AlAgCo (space group P3m1, no. 156); EAM (force field); incompressibility 133 GPa
NbTi3Si8 (space group Amm2, no. 38); SevenNet-0 (machine-learned potential); incompressibility 135 GPa
simple cubic Bi (space group Pm-3m); GGA-PBE; incompressibility 46 GPa [experiment: Bi (R-3m): bulk modulus = 31.3 GPa (293 K)]
TaBaO3 (space group Pm-3m, no. 221); DFT-LDA; incompressibility 213 GPa